Computed values

r²SCAN with HSE06 band edges run on Y5Si3 deposited on silicon(001), with segregated Zr (remark: this method failed its lab check) finished: n-SBH = 0.16 eV, p-SBH = 0.96 eV
r²SCAN with HSE06 band edges run on yttrium deposited on silicon(001) (remark: this method failed a lab check: a barrier's change between two contacts on one III–V crystal; this method failed a lab check: a barrier's change between two nitrides or other such compounds on Si or Ge) finished: n-SBH = 0.12 eV, p-SBH = 0.99 eV; vs observed: Y on Si: Schottky barrier for electrons 0.38 eV (lightly doped n-type, diode saturation current), Schottky barrier for holes 0.68 eV ((100) face, p-type, polycrystalline contact, I-V)
r²SCAN with HSE06 band edges run on strontium deposited on SiGe(110) finished: n-SBH = 0.67 eV, p-SBH = 0.36 eV
r²SCAN+rVV10 with HSE06 band edges run on titanium trialuminide (001) (I4/mmm)/manganese dioxide (100) (P4_2/mnm) interface (remark: this method failed a lab check: a barrier's change between two metals on one substrate) finished: n-SBH = 0.19 eV, p-SBH = 1.59 eV
r²SCAN with HSE06 band edges run on VCoSi deposited on AlGaN2(10-10) (remark: this method failed its lab check) finished: n-SBH = 1.63 eV, p-SBH = 2.55 eV
r²SCAN with HSE06 band edges run on Lu3Si5 on diamond(111) (remark: this method failed its lab check) finished: n-SBH = 4.19 eV, p-SBH = 1.11 eV
r²SCAN with HSE06 band edges run on AuGa deposited on Ga2AsSb(110) (remark: this method failed its lab check) finished: n-SBH = 0.25 eV, p-SBH = 0.16 eV
r²SCAN with HSE06 band edges run on Pd on ZnO(10-10) (remark: this method failed its lab check) finished: n-SBH = 0.62 eV, p-SBH = 1.88 eV; vs observed: Pd on ZnO: Schottky barrier for electrons 0.65 eV